Simulation summary

Formula  Space group  Case  Theory  Result
Lu3NbO7  Pnma, No. 62  -  HSEsol  lowest zone-center optical phonon frequency (negative if imaginary) 39.28 cm-1
ZnSiSe  P3m1, No. 156  -  PET-MAD-S 1.6 (machine-learned potential)  lowest zone-center optical phonon frequency (negative if imaginary) 37.40 cm-1
MgSn3C4N8  R-3m, No. 166  -  PBEsol  lowest zone-center optical phonon frequency (negative if imaginary) -134.0 cm-1
Ta2VMo5  I4/mmm, No. 139  -  PBEsol  lowest zone-center optical phonon frequency (negative if imaginary) 134.3 cm-1
Ge5C3  P-43m, No. 215  -  PET-OMat-S (machine-learned potential)  lowest zone-center optical phonon frequency (negative if imaginary) 135.8 cm-1
YAl2  Fd-3m, No. 227  -  PBEsol  lowest zone-center optical phonon frequency (negative if imaginary) 159.2 cm-1
Bi2S2Se  R-3m  -  rev-vdW-DF2  lowest zone-center optical phonon frequency (negative if imaginary) 44.32 cm-1
K2AgF3  P-3m1, No. 164  -  PET-MAD-S 1.6+D3(BJ) (machine-learned potential)  lowest zone-center optical phonon frequency (negative if imaginary) 77.35 cm-1
WIr5Al4  P4/mmm, No. 123  -  PET-OMat-S (machine-learned potential)  lowest zone-center optical phonon frequency (negative if imaginary) 58.00 cm-1
C10H10Cl2CdN6O2  P-1  at 1 GPa  PET-OMat-S+D3(BJ) (machine-learned potential)  lowest zone-center optical phonon frequency (negative if imaginary) 35.43 cm-1
AuSb3O6  P2/m  -  r2SCAN  lowest zone-center optical phonon frequency (negative if imaginary) -143.3 cm-1
Sr2SiCN4  C2/m, No. 12  (001)-plane biaxial strain: -0.8%  PBEsol  lowest zone-center optical phonon frequency (negative if imaginary) 101.0 cm-1; ⟨ε∞⟩ 3.998; orientationally averaged refractive index in the long-wavelength limit 2.000
LiHfIrGe  F-43m  -  LDA  lowest zone-center optical phonon frequency (negative if imaginary) 171.1 cm-1
TaNbMo2  Pmmm, No. 47  (010)-plane biaxial strain: -2%  r2SCAN  lowest zone-center optical phonon frequency (negative if imaginary) 167.1 cm-1
Pd4In  Imma, No. 74  -  PET-OMat-S (machine-learned potential)  lowest zone-center optical phonon frequency (negative if imaginary) -47.47 cm-1
HgFeRh4Al2  P4/mmm  -  HSE06  lowest zone-center optical phonon frequency (negative if imaginary) 107.3 cm-1
CrRh5  P4/mmm  -  PET-OMat-S (machine-learned potential)  lowest zone-center optical phonon frequency (negative if imaginary) 92.90 cm-1
CaMgPF  P4/nmm, No. 129  -  rev-vdW-DF2  lowest zone-center optical phonon frequency (negative if imaginary) 74.09 cm-1
Ir2CoAl4  P4/mmm, No. 123  -  PBEsol  lowest zone-center optical phonon frequency (negative if imaginary) 104.1 cm-1
K2CaCl4  I4/mmm  -  LDA  lowest zone-center optical phonon frequency (negative if imaginary) -51.00 cm-1
Cu2Cr3VS8  R-3m, No. 166  -  SevenNet-0 (machine-learned potential)  lowest zone-center optical phonon frequency (negative if imaginary) -50.42 cm-1
Rb3K2LiBi2  R-3m, No. 166  -  PET-OMat-S+D3(BJ) (machine-learned potential)  lowest zone-center optical phonon frequency (negative if imaginary) 30.48 cm-1
LiCd2ScTe4  I-42m, No. 121  -  PET-OMAD-S (machine-learned potential)  lowest zone-center optical phonon frequency (negative if imaginary) 34.63 cm-1
Ba3PtPd8  R-3m, No. 166  -  PBEsol  lowest zone-center optical phonon frequency (negative if imaginary) 60.33 cm-1
CsScH2P2O8  P2_1/c, No. 14  uniaxial [100] strain of +3%  PBEsol  lowest zone-center optical phonon frequency (negative if imaginary) 32.60 cm-1; ⟨ε∞⟩ 2.915; orientationally averaged refractive index in the long-wavelength limit 1.707
Mg6WO8  Fm-3m, No. 225  -  PBEsol  lowest zone-center optical phonon frequency (negative if imaginary) 174.2 cm-1
As2Se3  -  2D sheet, both in-plane lattice constants changed by +2.4%  LDA  lowest zone-center optical phonon frequency (negative if imaginary) 50.63 cm-1
SrHfS3  Cmcm, No. 63  -  MACE-MPA-0 (machine-learned potential)  lowest zone-center optical phonon frequency (negative if imaginary) -87.06 cm-1
C6Cl8O4  P-1, No. 2  -  rVV10  lowest zone-center optical phonon frequency (negative if imaginary) 41.36 cm-1
Hg4PbTe5  R-3m  -  PET-OMat-S (machine-learned potential)  lowest zone-center optical phonon frequency (negative if imaginary) -59.29 cm-1
β-KrF2  P42/mnm  at 2 GPa  HSE06+D3  lowest zone-center optical phonon frequency (negative if imaginary) 45.48 cm-1
HgHfN2  P3m1, No. 156  -  PET-OMAD-S+D3(BJ) (machine-learned potential)  lowest zone-center optical phonon frequency (negative if imaginary) -74.46 cm-1